Simulation summary

Calculations on Sr3In3Sn2 [Cmcm] with DFT-r2SCAN yield a Drude plasma frequency of 2.42 eV, a Fermi-surface rms average of vF of 3.85 ×10⁵ m/s, a figure of merit ρ0λ of 35.5 ×10⁻¹⁶ Ω m², a ħω_p,min of 1.22 eV, a max. plasma freq. of 2.90 eV and a ρλ product along the best axis of 26.2 ×10⁻¹⁶ Ω m².
Calculations on Rb2TcH9 [P-62m] with DFT-r2SCAN yield a mean Rb Bader volume of 29.5 Å^3, a mean Tc Bader volume of 12.7 Å^3 and a mean H Bader volume of 10.0 Å^3.
Calculations on RhPt3 [Cmmm] with DFT-r2SCAN yield an unscreened intraband plasma energy of 7.68 eV, a −ε′/ε″ (633 nm) of 1.0, an absorptance averaged over the solar spectrum in the opaque limit of 19 %, a light transmittance τv of a 10 nm layer of 15 %, a width of the energy range where the principal components of Re ε differ in sign of 0.00 eV and a mean imaginary dielectric constant ε₂ due to interband transitions at wavelengths of 800 to 2500 nm of 62.
With DFT-r2SCAN, we obtain for MgMn6P4 [P-6m2] a 3d-projected local density of states at the Fermi level per eV per manganese atom of 0.57 and a 3p-projected local density of states at the Fermi level per eV per phosphorus atom of 0.16.
With DFT-r2SCAN, we obtain for CaCo4In6 [I-42m] a mean Ca Bader volume of 14.7 Å^3, a mean Co Bader volume of 15.1 Å^3 and a mean In Bader volume of 23.9 Å^3.
Calculations on indium(I) sulfide [R-3m] with DFT-HSE06 yield a bandgap calculated with spin–orbit coupling (SOC) of 0.00 eV.
Calculations on CaGeS2 [P21/m] with r2SCAN+rVV10 shifted to the HSE06 gap yield an index of refraction at 30° to the a-axis for a wavelength of 589 nm of 2.99, a refractive index at 589 nm at 30° to the c axis of 3.14 and a n (E ∥ b, λ = 589 nm) of 3.75.
With DFT-r2SCAN, we obtain for Ni6PtCu5 [Immm] a 3d-projected local density of states at the Fermi level per eV per nickel atom of 1.17, a 5d-projected local density of states at the Fermi level per eV per platinum atom of 0.60 and a 3d-projected local density of states at the Fermi level per eV per copper atom of 0.23.
With DFT-r2SCAN, we obtain for HoRh2B2C [I4/mmm] a heat of formation of -0.68 eV/atom.
Calculations on Ni5In3Ge2 [Cmcm] with DFT-r2SCAN yield a C_abs/V of a small sphere in water (400–700 nm) of 16 μm²/μm³ and a C_abs/V of a small sphere in water (700–1350 nm) of 6.5 μm²/μm³.
Calculations on Sc3Au4Ga4 [Immm] with DFT-r2SCAN yield a 450 nm reflectance of 49 %, a 550 nm reflectance of 47 %, a 633 nm reflectance of 49 % and a 650 nm reflectance of 50 %.
Calculations on La2MgAg3Al4 [P-4m2] with DFT-r2SCAN yield a C_abs/V of a small sphere in water (400–700 nm) of 21 μm²/μm³ and a C_abs/V of a small sphere in water (700–1350 nm) of 7.4 μm²/μm³.
With r2SCAN+rVV10, we obtain for Cs2PaI5Br [I4mm] a density of states effective mass for electrons of 13 m0, a NC (300 K) of 1.2e+21 cm⁻³, a separation between the lowest conduction band and the next one of the same spin of 0.00 eV, a density of states effective mass of holes of 20 m0, an effective density of states in the valence band at 300 K of 2.3e+21 cm⁻³ and a splitting between the top valence band and the next same-spin band of 1.50 eV.
Calculations on Hf4ZrRh5 [P4/mmm] with DFT-r2SCAN yield an interband imaginary permittivity ε″ at 0.5 eV of 123, an interband imaginary permittivity ε″ at 0.75 eV of 39, an interband imaginary permittivity ε″ at 1 eV of 20, an interband imaginary permittivity ε″ at 1.25 eV of 12, an interband imaginary permittivity ε″ at 1.5 eV of 11 and an interband imaginary permittivity ε″ at 2 eV of 9.0.
With DFT-r2SCAN, we obtain for W2Mn2Fe2GaAl [P-4m2] a Vzz(Mn) of 1.76 ×10²¹ V/m², an EFG asymmetry (Mn) of 0.31, a magnitude of CQ(Mn) of 14.1 MHz, a highest nuclear quadrupole resonance frequency of manganese of 4.14 MHz, a Vzz(Fe) of -0.58 ×10²¹ V/m² and an EFG asymmetry (Fe) of 0.34.
With DFT-r2SCAN, we obtain for LaPtCuSn2 [I-4m2] a mean atoms-in-molecules (AIM) charge on La of 1.58 e, a mean atoms-in-molecules (AIM) charge on Pt of -1.26 e, a mean atoms-in-molecules (AIM) charge on Cu of -0.21 e and a mean atoms-in-molecules (AIM) charge on Sn of -0.05 e.
With DFT-r2SCAN, we obtain for Zr2IrCu [P21/m] a resistivity × MFP, worst axis of 23.8 ×10⁻¹⁶ Ω m².
Calculations on Ba2YPuO6 [C2/m] with DFT-r2SCAN yield a net magnetic moment μ of 0.00 Bohr magnetons per atom.
With DFT-r2SCAN, we obtain for ScRhSi3 [Cmmm] an interband imaginary permittivity ε″ at 3 eV of 15 and an interband imaginary permittivity ε″ at 5 eV of 11.
Calculations on MgHf2P3 [P-3m1] with DFT-r2SCAN (remark: metallic, and in good metals electrons carry most of the heat) yield a Pugh's ductility index (B/G) of 1.56, a speed of sound (longitudinal) of 5.39 km/s, a transverse elastic wave velocity vt of 3.17 km/s, an average acoustic velocity of 3.51 km/s, a Debye characteristic temperature of 396 K and a minimum lattice thermal conductivity κ_min of 0.94 W/m-K.
With DFT-r2SCAN, we obtain for ScPd6Te [P4/mmm] a Pd–Pd nearest-neighbor distance of 2.81 Å, a dNN(Sc–Pd) of 2.81 Å and a dNN(Pd–Te) of 2.83 Å.
Calculations on Hf2Ni2Pt [P4/mbm] with DFT-r2SCAN yield a bulk modulus of 190 GPa.
Calculations on Sc3ZrAl8 [P3m1] with DFT-r2SCAN yield a mean imaginary dielectric constant ε₂ due to interband transitions at wavelengths of 800 to 2500 nm of 38.
With r2SCAN shifted to the HSE06 gap, we obtain for Ba3GdIrO6 [R-3c] a threshold energy for direct absorption of 1 per micrometer of 3.31 eV, a theoretical onset–gap separation (E_onset − E_gap) of 0.00 eV, a threshold energy for direct absorption of 10 per micrometer of 3.46 eV, a direct optical absorption coefficient α at λ = 589 nm of 0.00 per μm and a η_max of an ideal 0.5 μm thick solar cell (direct transitions only) of 2.1 %.